DFT results

## Ti₂NbTaCo₄Si₄ in Pmm2
HISS results
calculated E_g: 0.0 eV

## YSc2Ir3 in P4/mmm
HSE results
calculated E_g: 0.0 eV

## Pd₄AuIn(100) in C2/m, 12.6 Å thick
HISS results
calculated E_g: 0.0 eV

## CaSc₄Ga₅ in P4/mmm
HSE03 results
calculated E_g: 0.0 eV

## Ga3Al3Sb2PAs3 in Cm, (010) surface, 6.1 Å film
GW (G₀W₀@PBEsol) results
calculated E_g: 1.3 eV

## RhAsP(110) in P2₁/c, 8.0 Å thick
SCAN+rVV10 results
calculated E_g: 0.0 eV

## MnFe₂PdNi₂, (110)-oriented film, ~7 Å thick, indexed on the ordered crystal's axes
HSEsol results
calculated E_g: 0.0 eV

## Ta₆Ru₅Rh, (100)-oriented film, ~12 Å thick ({110} of the parent tetragonal lattice), outermost Ru replaced by Co
HSE03 results
calculated E_g: 0.0 eV

## Sc5CN4 in I4/m, (100) surface, 10.7 Å film
HISS results
calculated E_g: 0.0 eV

## ScPd5Ag2, (100) film, about 8 Å thick ({110} on the underlying tetragonal axes), with Cu for the outermost Ag
HSE results
calculated E_g: 0.0 eV

## Y₅Ag(110) in P4/mmm, 10.0 Å thick
HSE results
calculated E_g: 0.0 eV

## NaCaP(110) in F4̄3m, 9.5 Å thick
sX-LDA results
calculated E_g: 1.4 eV